According to rev-vdW-DF2, solid Rh(C6H8)(C5H4Me) (C6H8 has SMILES C1=CCCC=C1) (molecular crystal, P21/c symmetry, primitive-cell Z = 4, hypothetical structure with the Ir analogue as template) (remark: this method missed its lab check on differences between like compounds; probably too high, as the crystal has no thermal expansion or disorder) has a sublimation entropy at 298 K and 1 bar of 222 J/(mol K). At the rev-vdW-DF2 level, the sublimation 1/2 Ce2(OtBu)8(s) → CeC16H36O4(g) (molecular crystal, space group P21/c, Z = 2 in the primitive cell) (remark: this method missed its lab check on differences between like compounds; probably too high, as the crystal has no thermal expansion or disorder; a very soft mode may overstate the entropy and pressure) shows a sublimation entropy at 298 K and 1 bar of 347 J/(mol K).